DFT results

- In2Ga4NP4As (P1), -0.5% biaxial strain in the (100) plane: GGA-PBEsol calculated band gap 0.27 eV
- HfMo2N4Nb (Pmm2): HSE12+SOC calculated band gap 0.00 eV
- CdMg2Te4Zn (Amm2): r2SCANh+SOC calculated band gap 2.18 eV
- AsO4P (Cmcm): optB86b-vdW calculated band gap 3.85 eV
- CMo2Zn2 (P63/mmc): HSE calculated band gap 0.00 eV
- As2CdK3Rb (R3m): WC calculated band gap 0.56 eV
- H2SSi (Cm): DFT-LDA calculated band gap 1.71 eV
- CsKAs2O4 (C2), on the lattice of CsKSb2O4: HSE calculated band gap 3.66 eV
- HfS6Ti2 (R-3), at the lattice parameters of HfZr2S6: DFT-LDA (remark: doubtful: the cells may differ in a second way, such as a distortion that only some of them made, so their differences needn't come from the stated change) calculated band gap 0.52 eV
- Ga2Li2S3Se (C2): rMS-RPBEl calculated band gap 3.15 eV
- AlPd3 (P63/mmc), at the lattice parameters of Ag3Al: AM05 calculated band gap 0.00 eV
- AgPd2Zn (Fm-3m): BEEF-vdW calculated band gap 0.00 eV